Computed values

According to r2SCAN+U+rVV10, Cu2Ge3O8 in C2/m has a calculated band gap of 2.1 eV.

At the DFT-r2SCAN level, Ruddlesden-Popper distrontium iridium tetroxide shows a volumetric mass density of 7.38 g/cc, an energy relative to the most stable decomposition products of 7 meV/atom, a crystal binding energy relative to isolated atoms of 5.35 eV/atom and a DOS at the Fermi level of 0.33 per eV per atom.

At the DFT-PBEsol level, half-Heusler TiNiGe shows a calculated band gap of 0.7 eV.

At the the study of adsorption in BEEF-vdW (on RPBE's structures) level, the YPd<sub>6</sub>O<sub>8</sub> (111) surface in Fm-3m (slab: large) shows a BEEF-vdW ensemble standard deviation of the OH adsorption energy of 0.18 eV, a BEEF-vdW ensemble standard deviation of the OOH adsorption energy of 0.43 eV and a BEEF-vdW ensemble uncertainty in the adsorption energy difference between OH and OOH of 0.26 eV.